{"compound": "alpha-tungsten trioxide", "space_group": "P4/ncc, tetragonal", "system": "+2% biaxial strain in the (001) plane, other dimensions held", "method": "r²SCAN", "Γ-point frequency of the computational cell's topmost phonon branch [cm^-1]": 1075, "E_strain [meV atom⁻¹]": 5.660, "average in-plane stress (tensile positive) [GPa]": 2.598}